Calculated properties

ωB97M-V/C-PCM//B3LYP-D4 gives the oxidation of the Si–H bond in the silicon cluster model SiH₂(SiH₃)–H by peracetic acid in water (+3 explicit H2O, 1 M etchant, 1-step oxidation) (remark: this method missed its lab check; the change with temperature is unreliable) a log10 of the Eyring rate constant per bond (s⁻¹) at 80 °C and 1 M etchant of -11.1.
r2SCAN-D4/SMD//B3LYP-D4 predicts that the aqueous cleavage of the Hf-N bond of Hf(NH2)3-NHHf(NH2)3 (a cluster model of a nitrogen-rich nitride of Hf) by F⁻ (3 additional explicit H₂O, etchant at 1 mol L⁻¹, path starting with binding of the new group at the metal center) (remark: this method missed its lab check; the change with temperature is unreliable; another path, with a much lower barrier, may be taken instead; the metal has fewer neighbors than in many solids, so may react far more easily than its film; the metal may hold too few waters; ωB97M-V's barriers on metals are below measured ones; forms with a further bridge, which can be much lower, were left out) has a log10 of the Eyring rate constant per bond (s⁻¹) at 80 °C and 1 M etchant of 5.3.